Within HSEsol, Ga₃N₂As in P3m1 (ε_biax = -2% in the (101̄0) plane) is found to have a density of states within about 0.4 eV of the Fermi energy of 0.052 states/eV per atom, an E_strained − E_unstrained of 10.37 meV atom⁻¹ and an average in-plane stress (tensile positive) of -5.890 GPa. Within DFT-r2SCAN, MnNb₂Zr in Immm is found to have a calculated density of 8.042 g/cm^3, a nearest-neighbor distance averaged over all atoms of 2.723 angstrom, a length of lattice vector a of 3.215 angstrom, a unit-cell parameter b of 4.505 angstrom, a length of lattice vector c of 9.464 angstrom and an average distance from the Zr site to its 14 nearest neighbors of 3.008 angstrom. Within DFT-PBEsol, RuLi₃ in P6₃/mmc is found to have an E_f of 0.5 eV per atom. KYNa₂I₅Br in P1 was studied in DFT-r2SCAN (remark: without LO-TO splitting), where its top zone-centre optical mode equals 179 1/cm. Within PET-OMat-S (machine-learned potential), CoFe₄Cr in F4̄3m is found to have an aggregate compressional wave velocity VP of 5.626 km/s, a polycrystalline transverse sound velocity of 3.395 km/s and a θD from elastic constants of 492.8 K. Cu₂AgTa in P4/mmm was studied in DFT-r2SCAN (remark: doubtful), where its e-ph resistivity at 300 K (I ∥ ab) equals 21.69 uOhm cm, its 300 K lattice-scattering resistivity along c equals 48.64 uOhm cm, its e-ph coupling constant equals 0.718 and its average distance an electron travels between collisions at 300 K equals 3.882 nm. Within GFN1-xTB (tight binding), SnGe2Si5 in P-42m (+2% uniaxial strain along [001], other dimensions held) is found to have an E_strained − E_unstrained of 3.303 meV atom⁻¹ and a uniaxial stress σ (positive in tension) of 2.207 GPa. SnHgYb in P6₃mc (ε_biax = -2% in the (0001) plane) was studied in DFT-r2SCAN (remark: without LO-TO splitting), where its top zone-centre optical mode equals 149 1/cm. Within DFT-PBEsol, Mn₄NiCo₃ in Im3̄m is found to have a density of states within about 0.4 eV of the Fermi energy of 0.886 states/eV per atom, a spin polarisation near the Fermi level of 49.29 %, a polycrystalline shear modulus in the Voigt-Reuss-Hill approximation of 106.7 GPa, a modulus of elasticity (Hill average) of 271.9 GPa, a highest zone-center phonon frequency of the computed cell of 313.7 1/cm and a maximum local spin moment of 2.964 μ_B. Within DFT-PBEsol, PtMo₃Se₈ in R3̄ (remark: without LO-TO splitting) is found to have a top zone-centre optical mode of 232 1/cm. Within DFT-PBEsol, Ga₃AuSr in I4mm (using the SrNiGa₃ cell parameters) is found to have a density of states within about 0.2 eV of the Fermi energy of 0.338 states/eV per atom, an unscreened plasma energy averaged over polarisation directions of 5.914 eV, a basal-plane Drude plasma energy ħω_p of 6.160 eV, an unscreened plasma frequency along c of 5.387 eV, a ρ × λ (directional average) of 12.51 10⁻¹⁶ Ω m² and a bulk resistivity × MFP, basal plane of 11.24 10⁻¹⁶ Ω m². BaLi2HfSe3S in Cm was studied in DFT-PBEsol, where its avg. 1NN shell distance (Li site) equals 2.954 angstrom. Within DFT-HSE06, CdTiWO6 in P312 (remark: without LO-TO splitting) is found to have a top zone-centre optical mode of 823 1/cm. GaAlNa₂S₃Te in P1 was studied in DFT-r2SCAN (remark: doubtful), where its harmonic mean of the directional hole effective masses equals 0.711 mₑ. beta-copper(I) tetraiodomercurate(II) in I4̄2m ([001] axis strained uniaxially by +3%) was studied in DFT-PBEsol (remark: without LO-TO splitting), where its top zone-centre optical mode equals 152 1/cm. CaMgO₂ in R3̄m was studied in LDA+U, where its static dielectric constant equals 13. AgNb₂C in P6₃/mmc was studied in DFT-r2SCAN (remark: without LO-TO splitting), where its top zone-centre optical mode equals 646 1/cm. Within WC, Pt₂GeSi in Fm3̄m is found to have a density of states within about 0.2 eV of the Fermi energy of 0.387 states/eV per atom and an average Fermi velocity of 8.795 10⁵ m/s. Tl₂YCsI₆ in R3 was studied in G0W0+BSE, where its lowest direct exciton binding energy equals 0.754 eV, its lowest bright exciton energy equals 4.289 eV and its refractive index at 589 nm including excitonic effects equals 2.056. Within AM05, Ba3MgO4 in P63/mmc is found to have a mean atomic volume of 18 Å³ per atom. AgPdO₂ in Pmmm (ε_biax = +2% in the (001) plane) was studied in DFT-PBEsol, where its calculated VBM–CBM gap equals 0.0 eV. CdBeSeTe in Pmm2 ([001] axis strained uniaxially by +1%) was studied in DFT-r2SCAN, where its mean atomic volume equals 26 Å³ per atom. InGeTe₂ in R3̄m ([11̄00] axis strained uniaxially by +1%) was studied in vdW-DF3-opt1, where its density of states within about 0.2 eV of the Fermi energy equals 0.437 states/eV per atom and its average Fermi velocity equals 7.240 10⁵ m/s. PdHf₂Si₂ in Immm (pressure: 3 GPa) was studied in r2SCAN+D3(BJ), where its calculated VBM–CBM gap equals 0.0 eV. Within DFT-HSE06, In6AlSb7 in R3m is found to have a calculated VBM–CBM gap of 0.5 eV. Within SevenNet-0 (machine-learned potential), CuVTa₂ in P4₂/mmc is found to have a bulk elastic modulus of 187 GPa. Within HISS+SOC, Mo₂SSe₃ in P3̄m1 is found to have a calculated VBM–CBM gap of 0.0 eV. SnGe in P6̄m2 was studied in WC, where its density of states within about 0.2 eV of the Fermi energy equals 0.057 states/eV per atom. nickel monosilicide in Pmmn (+3% shear deformation between [010] and [100]) was studied in SCAN, where its density of states within about 0.2 eV of the Fermi energy equals 0.258 states/eV per atom, its average Fermi velocity equals 6.033 10⁵ m/s, its E_strained − E_unstrained equals 4.092 meV atom⁻¹ and its σ_shear equals 3.908 GPa. Within r2SCAN+rVV10, Ni2C in Pnnm is found to have a mean atomic volume of 9 Å³ per atom. Ruddlesden-Popper Ba2ZrO4 in I4/mmm (+6.75% shear strain between [110] and [001]) was studied in PBE0, where its calculated smallest direct gap equals 5.455 eV. Rh₆WV in P4/mmm was studied in DFT-HSE06, where its density of states within about 0.2 eV of the Fermi energy equals 0.468 states/eV per atom.